When tetragonal SrCuO2 is calculated with r²SCAN, the ρ is 5.78 g/cm^3, the signed distance to the hull of all other phases (positive above) is 9 meV atom⁻¹ and the E_coh is 4.77 eV atom⁻¹. Experiment gives SrCuO2 (Cmcm) a density of 5.32 g/cm³ (single crystal, X-ray density). When orthorhombic TiNiSi (space group Pnma) is calculated with r²SCAN, the ρ is 5.75 g/cm^3, the signed distance to the hull of all other phases (positive above) is -81 meV atom⁻¹, the E_coh is 5.54 eV atom⁻¹ and the density of states at the Fermi level is 0.12 per eV per atom.